Computed values

When WMn3B4 in Pm is calculated with r²SCAN, the net moment is 0.9 μB/atom.
We ran r²SCAN on MnNi6Pt5 in Cmmm and found that its net moment is 0.9 μB/atom.
When Ti5Ga2Ge in I4/mcm is calculated with r²SCAN, the net moment is 0.5 μB/atom.
We ran r²SCAN on Mn2RuSe4 in C2/m and found that its net moment is 1.1 μB/atom.
When ScHf3V8 in Cm is calculated with r²SCAN, the net moment is 0.0 μB/atom.
When NiP2O7 in R-3 is calculated with r2SCAN+U, the net moment is 0.0 μB/atom.
When nickel diselenide in C2/m is calculated with r²SCAN, the net moment is 0.0 μB/atom.
When Cs3Np3SnS8 in R-3m is calculated with r2SCAN+rVV10, the net moment is 0.0 μB/atom.
When KFeCr2O8 in C2/m is calculated with r2SCAN+U, the net moment is 0.0 μB/atom.
We ran r2SCAN+U on K2Cr(CO3)(PO4) in P21/m and found that its net moment is 0.0 μB/atom.
We ran r2SCAN+U on SrMg30NiO32 in P4/mmm and found that its net moment is 0.0 μB/atom.
We ran r2SCAN+U on VSiF6 in R-3 and found that its net moment is 0.4 μB/atom.